Computed values

| Formula | Space group | Case | Functional | Remark | Result |
|---|---|---|---|---|---|
| Ta2PtAl3 | R-3m | - | DFT-r2SCAN | - | principal component of the electric field gradient at the platinum site 7.34 ×10²¹ V/m²; quadrupole asymmetry parameter for platinum 0.00 |
| La4Ag3Au | P4/mmm | - | DFT-r2SCAN | - | principal component of the electric field gradient at the gold site -3.02 ×10²¹ V/m²; quadrupole asymmetry parameter for gold 0.00; magnitude of the Au quadrupole coupling constant 40.0 MHz; highest Au NQR frequency 20.0 MHz |
| Ca4Ni3C5 | C2/m | - | HSE06+SOC | - | intrinsic Seebeck coefficient at room temperature 0 μV K⁻¹ |
| Sr2IrCu | R3m | 193Ir Mössbauer resonance | r²SCAN+rVV10 | - | Ir quadrupole splitting 2.27 mm/s; principal component of the electric field gradient at the iridium site 14.7 ×10²¹ V/m²; quadrupole asymmetry parameter for iridium 0.00 |
| CrIrPd2 | P4/mmm | - | r²SCAN+SOC | - | local orbital moment on Cr for spin quantisation along the a axis 0.016 Bohr magnetons |
| amorphous Hf2Si2O5N2 | - | Se on O's site | DFT-HSE06 | this method missed its lab check in oxides; a learned potential made the glass | standard deviation of the vertical +2 → +1 trap level above the valence band edge, taken over sites 0.24 eV; standard deviation of the vertical +1 → 0 trap level above the valence band edge, taken over sites 0.59 eV |
| Na3Tl3IrO8 | R-3m | 193Ir Mössbauer spectrum | DFT-r2SCAN | - | Ir quadrupole splitting 2.75 mm/s; principal component of the electric field gradient at the iridium site 17.8 ×10²¹ V/m²; quadrupole asymmetry parameter for iridium 0.00 |
| HgGeSe | P3m1 | - | HSE06+SOC | - | undoped a-axis Seebeck coefficient at room temperature -440 μV K⁻¹; Seebeck coefficient along c at zero doping and T = 300 K 264 μV K⁻¹ |
| LaPdP | P6_3/mmc | conduction electrons | r²SCAN+SOC | The undoped crystal's own electrons and holes change the coefficient by 10 μV/K or more up to 10²¹ per cm³ at 300 K, up to 10²¹ at 600 K and up to 10²¹ at 900 K, and the second set's often at heavier doping and lower temperature too. Those values hang on the overlap, and on giving electrons and holes the same relaxation time. r2SCAN can close a real gap. HSE06 gives these bands no gap | thermopower at room temperature for a doping level of 1e+21 cm⁻³ -9 μV K⁻¹ |
| Sr2Ti6O13 | C2/m | - | r²SCAN+U shifted to the HSE06 gap | - | linear absorption coefficient (direct transitions, 589 nm) 11 per μm |
| Ba2PtIn | Cm | - | r²SCAN+rVV10 | - | principal component of the electric field gradient at the platinum site 28.2 ×10²¹ V/m²; quadrupole asymmetry parameter for platinum 0.81 |
| Zn2SiO4 | I-42d | interstitial Zn, in the growth that favours it most | r²SCAN with HSE06 band edges | further charges may be stable | formation energy at the VBM for charge state +1 0.30 eV |
| HfCu2Au | Pmmn | 197Au Mössbauer resonance | DFT-r2SCAN | - | Au quadrupole splitting 1.11 mm/s; principal component of the electric field gradient at the gold site 10.1 ×10²¹ V/m²; quadrupole asymmetry parameter for gold 0.44 |
| NbIr2Zn | I4/mmm | - | DFT-r2SCAN | - | principal component of the electric field gradient at the iridium site 10.4 ×10²¹ V/m²; quadrupole asymmetry parameter for iridium 0.00 |
| emplectite BiCuS2(001) covered by α-Pt2Si(100) | - | - | r²SCAN+rVV10 with HSE06 band edges | this method failed a lab check: a barrier's change between two metals on one substrate | Ec − EF at the interface 0.16 eV |
| C11H8Br3HgN3O | C2/m | - | r²SCAN+rVV10 | - | principal component of the electric field gradient at the mercury site -40.4 ×10²¹ V/m²; quadrupole asymmetry parameter for mercury 0.96; magnitude of the Hg quadrupole coupling constant 378 MHz; highest Hg NQR frequency 216 MHz; quadrupole asymmetry parameter for oxygen 0.08 |